Relaxed structures from a DFT study of Mg on Ag's site at the 1/2⟨110⟩ edge dislocation in Ag (Fm-3m)

They can include metastable forms and reference structures, such as a clean host or a free molecule. Learned potentials proposed many of the starting structures, and made any amorphous part.

The defect in the dipole's cell (Ag743Mg), relaxed in PBEsol with the first 506 atoms held:
744
Lattice="44.7243 0 0 0.0742 28.0606 2.4825 0 0 9.93" pbc="T T T"
Ag 2.851 1.278 0.74
Ag 17.828 1.309 0.727
Ag 5.831 1.37 0.713
Ag 8.823 1.406 0.7
Ag 11.834 1.407 0.698
Ag 14.84 1.382 0.706
Ag 21.371 8.113 0.733
Ag 38.652 0.923 0.821
Ag 41.619 1.02 0.801
Ag 44.594 1.149 0.772
Ag 2.205 8.219 0.763
Ag 18.615 8.267 0.823
Ag 4.942 8.344 0.886
Ag 15.89 8.344 0.969
Ag 7.666 8.354 1.034
Ag 10.408 8.318 1.119
Ag 13.159 8.323 1.093
Ag 7.291 3.689 1.427
Ag 10.323 3.689 1.405
Ag 13.361 3.683 1.412
Ag 16.388 3.652 1.448
Ag 1.283 3.509 1.516
Ag 19.396 3.549 1.497
Ag 4.277 3.631 1.471
Ag 28.517 10.221 1.529
Ag 31.339 10.193 1.513
Ag 34.165 10.188 1.512
Ag 36.99 10.206 1.524
Ag 39.812 10.262 1.542
Ag 37.128 3.201 1.586
Ag 40.073 3.27 1.574
Ag 43.03 3.377 1.551
Ag 25.702 10.288 1.553
Ag 22.903 10.407 1.585
Ag 42.62 10.367 1.566
Ag 0.684 10.513 1.605
Ag 20.121 10.562 1.635
Ag 39.712 17.345 1.584
Ag 3.462 10.659 1.667
Ag 6.243 10.733 1.748
Ag 17.342 10.686 1.708
Ag 42.49 17.479 1.653
Ag 0.55 17.631 1.697
Ag 3.353 17.748 1.724
Ag 6.171 17.817 1.743
Ag 14.646 17.824 1.748
Ag 17.464 17.769 1.726
Ag 9.02 10.729 1.817
Ag 11.79 10.718 1.832
Ag 14.562 10.723 1.789
Ag 8.997 17.844 1.758
Ag 11.822 17.844 1.761
Ag 8.808 5.973 2.09
Ag 11.844 5.965 2.076
Ag 14.892 5.957 2.115
Ag 17.975 5.896 2.209
Ag 5.738 5.956 2.161
Ag 41.464 5.625 2.344
Ag 23.972 5.651 2.331
Ag 44.409 5.737 2.311
Ag 21.005 5.773 2.288
Ag 2.676 5.865 2.253
Ag 29.819 5.511 2.363
Ag 32.726 5.492 2.366
Ag 35.631 5.503 2.367
Ag 38.542 5.545 2.361
Ag 26.904 5.562 2.354
Ag 35.565 12.558 2.35
Ag 38.371 12.588 2.378
Ag 41.173 12.672 2.41
Ag 43.964 12.809 2.443
Ag 7.437 27.154 2.445
Ag 10.408 27.176 2.444
Ag 13.383 27.163 2.445
Ag 2.026 12.96 2.481
Ag 18.78 12.996 2.5
Ag 4.818 13.067 2.527
Ag 40.976 19.775 2.482
Ag 40.269 26.726 2.541
Ag 43.249 26.849 2.509
Ag 1.503 26.981 2.479
Ag 4.472 27.089 2.455
Ag 16.354 27.112 2.452
Ag 7.614 13.105 2.576
Ag 10.404 13.104 2.605
Ag 13.193 13.098 2.594
Ag 15.985 13.076 2.55
Ag 43.745 19.926 2.555
Ag 1.839 20.052 2.575
Ag 4.688 20.14 2.578
Ag 7.549 20.188 2.581
Ag 10.413 20.203 2.584
Ag 13.275 20.193 2.583
Ag 16.134 20.155 2.579
Ag 1.36 1.215 3.238
Ag 4.34 1.331 3.207
Ag 7.325 1.394 3.187
Ag 10.328 1.41 3.181
Ag 13.339 1.399 3.183
Ag 16.335 1.353 3.197
Ag 31.307 7.837 3.17
Ag 34.17 7.833 3.171
Ag 25.595 7.933 3.179
Ag 28.447 7.867 3.174
Ag 37.033 7.854 3.174
Ag 39.893 7.911 3.177
Ag 22.768 8.042 3.195
Ag 42.737 8.008 3.181
Ag 0.821 8.142 3.21
Ag 39.749 14.986 3.238
Ag 40.134 0.966 3.295
Ag 43.105 1.082 3.269
Ag 19.987 8.192 3.252
Ag 3.578 8.291 3.299
Ag 42.539 15.107 3.282
Ag 0.601 15.26 3.319
Ag 17.251 8.322 3.375
Ag 6.304 8.363 3.445
Ag 3.395 15.386 3.351
Ag 17.415 15.407 3.36
Ag 6.198 15.457 3.383
Ag 9.004 15.478 3.409
Ag 11.808 15.476 3.415
Ag 14.612 15.46 3.395
Ag 0.195 22.325 3.434
Ag 3.134 22.431 3.405
Ag 6.052 22.502 3.391
Ag 8.961 22.537 3.387
Ag 11.866 22.54 3.388
Ag 14.774 22.515 3.392
Ag 14.527 8.338 3.522
Ag 41.941 22.197 3.485
Ag 9.034 8.334 3.572
Ag 11.785 8.315 3.603
Ag 5.781 3.67 3.93
Ag 8.806 3.692 3.894
Ag 11.843 3.686 3.887
Ag 14.876 3.675 3.91
Ag 41.549 3.32 4.047
Ag 44.516 3.442 4.017
Ag 20.892 3.481 4.002
Ag 2.778 3.575 3.977
Ag 17.894 3.609 3.955
Ag 27.108 10.249 4.022
Ag 29.928 10.204 4.002
Ag 32.752 10.188 3.993
Ag 35.578 10.193 3.999
Ag 38.402 10.228 4.015
Ag 24.3 10.341 4.05
Ag 41.218 10.309 4.035
Ag 35.658 3.181 4.069
Ag 38.599 3.23 4.064
Ag 44.016 10.436 4.065
Ag 21.511 10.482 4.09
Ag 2.073 10.59 4.115
Ag 41.101 17.405 4.104
Ag 18.733 10.634 4.151
Ag 4.852 10.708 4.189
Ag 15.952 10.715 4.233
Ag 43.88 17.557 4.16
Ag 1.949 17.695 4.195
Ag 4.76 17.789 4.216
Ag 7.584 17.835 4.234
Ag 10.41 17.846 4.244
Ag 13.234 17.837 4.239
Ag 16.056 17.802 4.22
Ag 43.327 24.556 4.23
Ag 1.575 24.684 4.197
Ag 4.529 24.784 4.176
Ag 7.472 24.844 4.168
Ag 16.298 24.805 4.175
Ag 10.412 24.866 4.168
Ag 13.353 24.854 4.169
Ag 7.633 10.738 4.27
Ag 10.406 10.721 4.314
Ag 13.175 10.72 4.3
Ag 40.337 24.427 4.273
Ag 16.433 5.937 4.64
Ag 7.278 5.972 4.6
Ag 10.327 5.968 4.559
Ag 13.363 5.963 4.571
Ag 19.499 5.839 4.736
Ag 4.199 5.92 4.693
Ag 28.363 5.532 4.842
Ag 31.273 5.498 4.847
Ag 34.178 5.494 4.849
Ag 37.086 5.52 4.848
Ag 25.441 5.602 4.827
Ag 40.001 5.581 4.837
Ag 22.495 5.708 4.795
Ag 42.932 5.678 4.812
Ag 1.173 5.801 4.769
Ag 36.968 12.568 4.845
Ag 39.773 12.623 4.877
Ag 42.57 12.736 4.909
Ag 0.633 12.886 4.944
Ag 39.609 19.711 4.902
Ag 2.988 27.04 4.948
Ag 5.954 27.127 4.931
Ag 14.869 27.143 4.93
Ag 17.839 27.069 4.942
Ag 8.922 27.17 4.926
Ag 11.896 27.174 4.927
Ag 20.174 12.93 4.96
Ag 3.421 13.022 4.986
Ag 17.383 13.045 5.007
Ag 6.216 13.094 5.035
Ag 42.354 19.851 5.01
Ag 38.779 26.68 5.037
Ag 41.759 26.784 5.008
Ag 44.739 26.916 4.976
Ag 9.01 13.107 5.078
Ag 11.798 13.101 5.087
Ag 14.588 13.092 5.058
Ag 0.425 19.994 5.052
Ag 3.261 20.101 5.06
Ag 6.118 20.168 5.062
Ag 8.981 20.199 5.065
Ag 11.844 20.201 5.067
Ag 14.705 20.178 5.064
Ag 44.594 1.149 5.736
Ag 2.851 1.278 5.705
Ag 17.828 1.309 5.692
Ag 5.831 1.37 5.678
Ag 8.823 1.406 5.665
Ag 11.834 1.407 5.663
Ag 14.84 1.382 5.671
Ag 29.877 7.848 5.654
Ag 32.739 7.832 5.652
Ag 35.602 7.84 5.655
Ag 27.019 7.895 5.659
Ag 38.464 7.878 5.658
Ag 24.177 7.982 5.667
Ag 41.318 7.954 5.66
Ag 21.371 8.113 5.698
Ag 44.147 8.07 5.673
Ag 2.206 8.219 5.728
Ag 38.352 14.95 5.695
Ag 41.145 15.039 5.744
Ag 38.651 0.923 5.786
Ag 41.619 1.02 5.766
Ag 18.615 8.267 5.788
Ag 43.932 15.184 5.784
Ag 1.997 15.329 5.818
Ag 4.796 15.429 5.849
Ag 18.814 15.36 5.824
Ag 4.942 8.344 5.851
Ag 15.89 8.344 5.934
Ag 16.013 15.44 5.86
Ag 7.601 15.472 5.88
Ag 10.407 15.479 5.898
Ag 13.21 15.471 5.89
Ag 43.437 22.262 5.939
Ag 1.668 22.382 5.9
Ag 4.594 22.471 5.879
Ag 7.507 22.523 5.871
Ag 10.414 22.542 5.87
Ag 13.32 22.531 5.872
Ag 16.231 22.489 5.879
Ag 7.666 8.354 5.999
Ag 40.428 22.137 6.005
Ag 10.408 8.318 6.084
Ag 13.159 8.323 6.058
Ag 4.277 3.631 6.436
Ag 7.291 3.689 6.392
Ag 10.324 3.689 6.37
Ag 13.361 3.683 6.378
Ag 16.388 3.652 6.413
Ag 40.073 3.27 6.54
Ag 43.03 3.377 6.516
Ag 1.283 3.509 6.481
Ag 19.396 3.549 6.462
Ag 28.517 10.221 6.494
Ag 31.34 10.193 6.478
Ag 34.165 10.188 6.477
Ag 36.99 10.206 6.489
Ag 25.702 10.289 6.518
Ag 39.812 10.262 6.507
Ag 42.62 10.367 6.531
Ag 39.712 17.345 6.549
Ag 37.128 3.201 6.55
Ag 22.903 10.407 6.55
Ag 0.684 10.512 6.57
Ag 20.121 10.562 6.6
Ag 3.462 10.659 6.632
Ag 42.49 17.479 6.618
Ag 8.942 24.859 6.65
Ag 6.243 10.733 6.713
Ag 17.343 10.687 6.673
Ag 0.55 17.631 6.662
Ag 3.353 17.748 6.689
Ag 6.171 17.817 6.708
Ag 8.997 17.844 6.723
Ag 11.822 17.844 6.725
Ag 14.646 17.824 6.713
Ag 17.464 17.769 6.691
Ag 41.834 24.489 6.733
Ag 0.092 24.622 6.695
Ag 3.054 24.738 6.667
Ag 6.001 24.819 6.653
Ag 14.825 24.834 6.654
Ag 11.883 24.864 6.651
Ag 9.02 10.73 6.781
Ag 11.79 10.718 6.797
Ag 14.563 10.723 6.754
Ag 11.843 5.965 7.041
Ag 5.738 5.956 7.126
Ag 8.807 5.973 7.055
Ag 14.893 5.957 7.08
Ag 2.676 5.865 7.218
Ag 17.974 5.896 7.174
Ag 29.819 5.511 7.328
Ag 32.726 5.492 7.331
Ag 35.631 5.503 7.332
Ag 38.542 5.546 7.326
Ag 26.904 5.562 7.319
Ag 41.464 5.625 7.309
Ag 23.972 5.651 7.296
Ag 44.409 5.737 7.276
Ag 21.005 5.773 7.252
Ag 35.565 12.558 7.314
Ag 38.371 12.589 7.343
Ag 41.173 12.673 7.375
Ag 43.964 12.809 7.408
Ag 2.026 12.96 7.446
Ag 40.976 19.775 7.447
Ag 1.503 26.981 7.444
Ag 4.472 27.089 7.42
Ag 16.354 27.112 7.416
Ag 7.437 27.154 7.41
Ag 10.408 27.176 7.409
Ag 13.383 27.163 7.411
Ag 18.78 12.996 7.465
Ag 4.818 13.067 7.492
Ag 7.614 13.105 7.541
Ag 15.985 13.076 7.515
Ag 43.745 19.926 7.52
Ag 1.839 20.052 7.54
Ag 4.688 20.14 7.543
Ag 7.549 20.188 7.546
Ag 10.413 20.203 7.549
Ag 13.275 20.193 7.548
Ag 16.134 20.155 7.544
Ag 40.269 26.726 7.506
Ag 43.249 26.849 7.474
Ag 10.404 13.104 7.57
Ag 13.192 13.098 7.559
Ag 10.327 1.41 8.146
Ag 13.339 1.398 8.148
Ag 31.307 7.837 8.135
Ag 34.17 7.833 8.136
Ag 25.595 7.933 8.144
Ag 28.447 7.867 8.139
Ag 37.033 7.854 8.139
Ag 39.893 7.911 8.141
Ag 42.737 8.008 8.146
Ag 43.105 1.082 8.234
Ag 1.36 1.215 8.203
Ag 4.34 1.331 8.172
Ag 7.325 1.394 8.152
Ag 16.335 1.353 8.162
Ag 22.768 8.043 8.16
Ag 0.821 8.142 8.175
Ag 19.987 8.192 8.217
Ag 39.749 14.986 8.203
Ag 42.539 15.107 8.247
Ag 40.134 0.966 8.26
Ag 3.578 8.291 8.264
Ag 17.251 8.322 8.34
Ag 0.601 15.26 8.284
Ag 3.395 15.386 8.316
Ag 17.414 15.407 8.325
Ag 6.198 15.457 8.348
Ag 6.304 8.363 8.41
Ag 9.004 15.478 8.374
Ag 11.808 15.476 8.38
Ag 14.612 15.46 8.36
Ag 41.941 22.198 8.45
Ag 0.196 22.325 8.399
Ag 3.134 22.43 8.37
Ag 6.052 22.502 8.356
Ag 8.961 22.537 8.352
Ag 11.866 22.54 8.353
Ag 14.774 22.515 8.357
Ag 9.034 8.333 8.537
Ag 14.527 8.338 8.487
Ag 11.785 8.315 8.568
Ag 2.778 3.575 8.942
Ag 17.894 3.609 8.92
Ag 5.782 3.67 8.895
Ag 8.805 3.692 8.86
Ag 11.843 3.686 8.852
Ag 14.877 3.675 8.874
Ag 35.658 3.181 9.034
Ag 38.599 3.23 9.029
Ag 41.55 3.319 9.012
Ag 44.516 3.442 8.982
Ag 20.893 3.481 8.967
Ag 27.108 10.249 8.987
Ag 29.928 10.204 8.967
Ag 32.752 10.188 8.958
Ag 35.578 10.193 8.964
Ag 38.402 10.228 8.98
Ag 24.3 10.341 9.015
Ag 41.218 10.309 9
Ag 44.016 10.436 9.03
Ag 21.51 10.483 9.055
Ag 2.073 10.59 9.08
Ag 18.732 10.634 9.116
Ag 41.101 17.405 9.068
Ag 43.88 17.557 9.124
Ag 4.529 24.783 9.141
Ag 7.472 24.844 9.133
Ag 16.298 24.805 9.14
Ag 10.413 24.866 9.133
Ag 13.353 24.854 9.134
Ag 4.852 10.708 9.154
Ag 7.633 10.737 9.235
Ag 15.952 10.715 9.198
Ag 1.949 17.695 9.159
Ag 4.761 17.789 9.18
Ag 7.584 17.835 9.198
Ag 10.41 17.847 9.208
Ag 13.234 17.837 9.203
Ag 16.056 17.802 9.184
Ag 40.337 24.427 9.238
Ag 43.327 24.556 9.195
Ag 1.575 24.684 9.162
Ag 10.405 10.721 9.279
Ag 13.175 10.721 9.265
Ag 10.328 5.968 9.524
Ag 13.363 5.963 9.535
Ag 16.434 5.937 9.606
Ag 7.278 5.973 9.566
Ag 1.173 5.801 9.734
Ag 19.5 5.839 9.701
Ag 4.199 5.92 9.658
Ag 28.363 5.532 9.807
Ag 31.273 5.498 9.812
Ag 34.178 5.494 9.814
Ag 37.086 5.52 9.813
Ag 25.441 5.602 9.792
Ag 40.001 5.581 9.802
Ag 22.495 5.708 9.76
Ag 42.932 5.678 9.777
Ag 36.968 12.568 9.81
Ag 39.773 12.623 9.842
Ag 42.57 12.736 9.874
Ag 0.633 12.886 9.909
Ag 20.174 12.93 9.925
Ag 39.609 19.711 9.866
Ag 44.739 26.916 9.94
Ag 2.988 27.04 9.912
Ag 5.954 27.127 9.895
Ag 14.869 27.143 9.894
Ag 17.839 27.069 9.906
Ag 8.921 27.17 9.89
Ag 11.896 27.174 9.892
Ag 3.421 13.022 9.951
Ag 17.383 13.045 9.972
Ag 6.216 13.094 10
Ag 9.01 13.106 10.043
Ag 14.588 13.092 10.023
Ag 42.354 19.851 9.974
Ag 0.425 19.994 10.016
Ag 3.261 20.101 10.024
Ag 6.118 20.168 10.026
Ag 8.981 20.199 10.029
Ag 11.844 20.201 10.031
Ag 14.705 20.178 10.028
Ag 38.779 26.68 10.001
Ag 41.759 26.784 9.972
Ag 11.798 13.101 10.052
Ag 29.877 7.848 10.619
Ag 32.739 7.832 10.617
Ag 35.602 7.84 10.62
Ag 27.019 7.895 10.624
Ag 38.464 7.878 10.623
Ag 24.177 7.982 10.632
Ag 41.318 7.954 10.625
Ag 44.147 8.07 10.638
Ag 38.352 14.95 10.66
Ag 41.145 15.039 10.708
Ag 43.932 15.184 10.748
Ag 1.997 15.329 10.782
Ag 4.796 15.429 10.813
Ag 16.014 15.439 10.824
Ag 18.814 15.36 10.788
Ag 7.601 15.472 10.844
Ag 4.595 22.471 10.843
Ag 7.507 22.523 10.835
Ag 10.414 22.542 10.834
Ag 13.32 22.531 10.836
Ag 16.231 22.489 10.843
Ag 10.406 15.479 10.862
Ag 13.21 15.471 10.854
Ag 43.437 22.262 10.903
Ag 1.668 22.382 10.864
Ag 40.428 22.137 10.969
Ag 3.054 24.739 11.631
Ag 6.002 24.819 11.617
Ag 14.825 24.834 11.618
Ag 8.943 24.859 11.614
Ag 11.883 24.864 11.615
Ag 41.834 24.489 11.697
Ag 0.092 24.622 11.659
Ag 26.769 0.944 0.813
Ag 29.738 0.88 0.822
Ag 32.714 0.861 0.826
Ag 35.686 0.872 0.827
Ag 23.794 1.055 0.792
Ag 20.812 1.188 0.76
Ag 22.384 3.414 1.539
Ag 28.304 3.215 1.58
Ag 31.247 3.175 1.584
Ag 34.188 3.171 1.586
Ag 25.354 3.295 1.566
Ag 25.831 17.369 1.587
Ag 23.054 17.516 1.653
Ag 20.268 17.665 1.696
Ag 32.774 19.717 2.149
Ag 30.026 19.704 2.203
Ag 35.521 19.689 2.206
Ag 32.761 12.556 2.338
Ag 27.298 19.689 2.349
Ag 38.247 19.675 2.345
Ag 27.154 12.609 2.386
Ag 29.958 12.568 2.353
Ag 24.356 12.706 2.422
Ag 21.567 12.853 2.458
Ag 24.569 19.807 2.483
Ag 25.287 26.759 2.532
Ag 22.305 26.887 2.499
Ag 19.325 27.016 2.47
Ag 21.8 19.961 2.551
Ag 18.982 20.08 2.572
Ag 31.282 26.634 2.57
Ag 34.291 26.627 2.572
Ag 37.288 26.65 2.564
Ag 28.277 26.664 2.553
Ag 19.32 1.253 3.226
Ag 28.582 14.947 3.193
Ag 31.374 14.933 3.154
Ag 34.161 14.928 3.152
Ag 36.954 14.932 3.188
Ag 25.787 15.011 3.244
Ag 28.253 0.906 3.3
Ag 31.223 0.864 3.306
Ag 34.2 0.861 3.31
Ag 37.17 0.891 3.308
Ag 25.284 0.993 3.286
Ag 22.305 1.119 3.259
Ag 22.998 15.145 3.287
Ag 20.211 15.298 3.324
Ag 20.626 22.359 3.429
Ag 17.691 22.455 3.403
Ag 23.597 22.232 3.475
Ag 26.643 22.112 3.568
Ag 38.897 22.091 3.569
Ag 29.76 22.072 3.67
Ag 32.79 22.068 3.677
Ag 35.823 22.059 3.653
Ag 32.771 17.315 3.921
Ag 35.543 17.299 3.949
Ag 23.872 3.349 4.036
Ag 27.222 17.324 4.032
Ag 30.001 17.31 3.952
Ag 38.322 17.309 4.025
Ag 26.831 3.249 4.057
Ag 29.776 3.189 4.066
Ag 32.717 3.168 4.067
Ag 24.444 17.437 4.105
Ag 21.664 17.595 4.159
Ag 18.869 17.723 4.194
Ag 22.221 24.593 4.222
Ag 19.251 24.716 4.192
Ag 34.305 24.344 4.347
Ag 28.229 24.36 4.301
Ag 31.272 24.352 4.345
Ag 37.33 24.351 4.318
Ag 25.212 24.457 4.262
Ag 31.399 19.715 4.644
Ag 34.151 19.708 4.647
Ag 28.661 19.689 4.748
Ag 31.36 12.56 4.825
Ag 34.163 12.554 4.823
Ag 36.886 19.672 4.753
Ag 28.556 12.583 4.851
Ag 25.754 12.65 4.886
Ag 22.961 12.776 4.922
Ag 25.937 19.735 4.905
Ag 23.192 19.887 5.008
Ag 20.396 20.026 5.047
Ag 29.773 26.639 5.043
Ag 26.784 26.7 5.024
Ag 23.797 26.818 4.999
Ag 20.814 26.954 4.967
Ag 17.56 20.122 5.058
Ag 32.786 26.627 5.055
Ag 35.793 26.633 5.052
Ag 32.768 14.931 5.63
Ag 35.557 14.927 5.649
Ag 20.813 1.187 5.725
Ag 29.979 14.937 5.653
Ag 27.185 14.969 5.703
Ag 24.392 15.072 5.749
Ag 26.769 0.943 5.778
Ag 29.737 0.879 5.788
Ag 32.711 0.857 5.79
Ag 35.686 0.871 5.792
Ag 23.796 1.052 5.756
Ag 21.606 15.224 5.789
Ag 22.107 22.298 5.932
Ag 19.155 22.411 5.896
Ag 25.104 22.167 5.996
Ag 28.199 22.083 6.096
Ag 37.357 22.066 6.099
Ag 31.28 22.069 6.16
Ag 34.301 22.063 6.155
Ag 31.388 17.313 6.411
Ag 34.157 17.308 6.41
Ag 28.304 3.215 6.545
Ag 31.247 3.175 6.549
Ag 25.354 3.294 6.531
Ag 22.385 3.413 6.503
Ag 28.613 17.312 6.47
Ag 36.931 17.295 6.466
Ag 34.187 3.17 6.551
Ag 25.832 17.371 6.553
Ag 23.055 17.516 6.618
Ag 20.269 17.664 6.661
Ag 23.717 24.523 6.724
Ag 20.734 24.658 6.688
Ag 17.772 24.765 6.664
Ag 32.785 24.348 6.833
Ag 35.819 24.343 6.819
Ag 26.721 24.402 6.762
Ag 29.744 24.35 6.807
Ag 38.837 24.379 6.778
Ag 32.775 19.717 7.114
Ag 30.028 19.7 7.165
Ag 35.521 19.689 7.172
Ag 29.958 12.568 7.318
Ag 32.761 12.555 7.303
Ag 27.302 19.694 7.309
Ag 38.247 19.675 7.31
Ag 27.154 12.609 7.352
Ag 24.356 12.706 7.387
Ag 21.567 12.853 7.422
Ag 24.571 19.808 7.448
Ag 19.325 27.015 7.435
Ag 21.8 19.96 7.516
Ag 18.982 20.079 7.537
Ag 31.274 26.628 7.533
Ag 34.29 26.625 7.537
Ag 37.288 26.649 7.529
Ag 28.276 26.666 7.517
Ag 25.293 26.753 7.496
Ag 22.306 26.885 7.465
Ag 31.375 14.931 8.119
Ag 34.162 14.928 8.117
Ag 22.305 1.118 8.223
Ag 19.32 1.253 8.19
Ag 28.582 14.948 8.158
Ag 36.954 14.932 8.153
Ag 25.787 15.012 8.209
Ag 28.253 0.908 8.267
Ag 31.224 0.864 8.271
Ag 34.199 0.86 8.273
Ag 37.17 0.891 8.273
Ag 25.283 0.994 8.251
Ag 22.998 15.146 8.252
Ag 20.211 15.298 8.289
Ag 23.6 22.231 8.443
Ag 20.626 22.358 8.392
Ag 17.691 22.455 8.368
Ag 26.642 22.117 8.513
Ag 38.898 22.091 8.534
Ag 29.738 22.07 8.61
Ag 32.788 22.067 8.646
Ag 35.824 22.06 8.616
Ag 30.004 17.305 8.915
Ag 32.772 17.315 8.886
Ag 35.543 17.299 8.915
Ag 26.83 3.25 9.022
Ag 29.777 3.19 9.03
Ag 32.717 3.168 9.032
Ag 23.872 3.35 9.001
Ag 27.222 17.328 8.994
Ag 38.322 17.309 8.99
Ag 24.443 17.438 9.071
Ag 21.664 17.594 9.124
Ag 18.868 17.723 9.159
Ag 25.219 24.454 9.229
Ag 22.223 24.592 9.186
Ag 19.251 24.716 9.156
Ag 31.259 24.344 9.308
Ag 34.302 24.343 9.311
Ag 28.228 24.365 9.275
Ag 37.331 24.351 9.283
Ag 31.396 19.718 9.609
Ag 34.149 19.708 9.612
Ag 28.662 19.687 9.712
Ag 36.886 19.672 9.718
Ag 28.556 12.583 9.816
Ag 31.36 12.56 9.79
Ag 34.163 12.554 9.788
Ag 25.754 12.65 9.852
Ag 22.961 12.776 9.887
Ag 25.941 19.742 9.869
Ag 20.814 26.953 9.931
Ag 23.193 19.887 9.972
Ag 20.396 20.025 10.012
Ag 17.56 20.122 10.023
Ag 29.773 26.641 10.011
Ag 32.781 26.623 10.017
Ag 35.792 26.632 10.017
Ag 26.784 26.703 9.993
Ag 23.8 26.816 9.962
Ag 29.979 14.936 10.617
Ag 32.768 14.931 10.595
Ag 35.557 14.926 10.614
Ag 27.185 14.97 10.666
Ag 24.392 15.072 10.714
Ag 21.605 15.224 10.754
Ag 22.101 22.297 10.896
Ag 19.154 22.411 10.86
Ag 25.104 22.17 10.962
Mg 28.203 22.072 11.068
Ag 31.279 22.071 11.122
Ag 34.308 22.063 11.119
Ag 37.358 22.066 11.064
Ag 28.613 17.31 11.434
Ag 31.387 17.314 11.376
Ag 34.157 17.308 11.375
Ag 36.931 17.295 11.431
Ag 17.772 24.766 11.629
Ag 26.719 24.399 11.734
Ag 38.836 24.379 11.744
Ag 23.713 24.525 11.69
Ag 20.733 24.658 11.652
Ag 29.748 24.349 11.779
Ag 32.788 24.349 11.797
Ag 35.819 24.343 11.783
